r2SCAN predicts that a neutral Si antisite on the Co site (SiCo) in ThCr2Si2-type SrCo2Si2 (25 atoms per supercell) has a density of states N(E) averaged over approximately E_F ± 0.4 eV of 0.517 states/eV per atom.

HSE06 gives Pd5Sn [R32] a density of states N(E) averaged over approximately E_F ± 0.4 eV of 0.458 states/eV per atom.

optB88-vdW gives Mg substituting for In (site 5 of 5) in In5Al2N3As4 [R3m] (1 in 15) a density of states N(E) averaged over approximately E_F ± 0.4 eV of 0.099 states/eV per atom.

PBEsol gives substitutional Cu on the Ag site (CuAg) in YAgAl [P3m1] (substitution level 1/18) a density of states N(E) averaged over approximately E_F ± 0.4 eV of 0.636 states/eV per atom.